Simulation summary

[LAK on r2SCAN geometries] a-InGaZnO4 obtained at a quenching rate of 3 K ps⁻¹, O atom (bonded to 1 Ga and 2 Zn; to 1 Ga and 3 Zn without the defect; 3.91 Å from the defect) at interstitial H (charge -1; as a hydroxyl; nearest metals Ga at 2.4 Å, Zn at 2.6 Å, Ga at 2.6 Å, In at 2.7 Å and In at 2.9 Å) (remark: such values missed their lab check; a learned potential made the glass; metals trap two of the electrons, and in HSE06 such forms are almost never as stable as charge +1; includes a lasting rearrangement of the glass): ¹⁷O NMR quadrupolar coupling parameter C_Q = 3.61 MHz